- a shorted capacitor of polar (Pca21) Hf0.5Zr0.5O2 (111) between Pt(111) electrodes, 6 cation planes thick, ordered alloy, fcc Pt strained to fit the film, abrupt single-domain model, polarization counted from cubic fluorite, with Ta in place of all the outermost cations and 1/2 O added for each outermost cation at its top interface, polarized toward the top interface: r2SCAN+rVV10 (remark: not checked against measurements; an electrode reconstructed; an electrode reconstructed in the reference capacitor) n-type Schottky barrier shift at the top interface with respect to the stoichiometric case -0.42 eV
- an extra Sr atom in hydrogenated amorphous silicon carbide (SiC:H) with 42% H, Fermi level at mid-gap: r2SCAN+rVV10 on r2SCAN geometries (remark: not checked against measurements; the glass is a bond-switching model; no lower charge was tried) lowest-energy charge state 0.00 e